Calculated properties

r²SCAN run on Tl on InP(110) finished: interface energy = 0.59 J/m²
r²SCAN run on ScGe contact on Si(100) finished: interface energy = -0.12 J/m²
r²SCAN run on Ba contact on O-terminated diamond(100) finished: interface energy = -4.13 J/m²
r²SCAN run on TaNi2Ga contact on BeTe(110) finished: interface energy = 0.99 J/m²
r²SCAN run on Ag contact on BAs(110) finished: interface energy = 1.44 J/m²
r²SCAN run on Pd contact on ZnO(0001) finished: interface energy = 1.37 J/m²
r²SCAN run on TiN contact on ZnTe(001) finished: interface energy = 1.50 J/m²
r²SCAN run on LaZn4 on 3C-SiC(001) finished: interface energy = 1.17 J/m²
r²SCAN run on Pt2Ge on Ge(111) finished: interface energy = 0.03 J/m²
r²SCAN run on TaC contact on SiGe(100) finished: interface energy = 1.31 J/m²
r²SCAN run on PdPb2 on GaN(000-1) finished: interface energy = 1.38 J/m²
r²SCAN run on Cu on CdZnTe2(001) finished: interface energy = 1.02 J/m²
r²SCAN run on Er3Si5 contact on CdTe(110) finished: interface energy = 0.11 J/m²
r²SCAN run on Pd on InP(110) finished: interface energy = -1.95 J/m²
r²SCAN run on Lu5Si3 on Si(111), with segregated Au finished: interface energy = 0.38 J/m²
r²SCAN run on Ru2B3 contact on AlN(000-1) finished: interface energy = 1.86 J/m²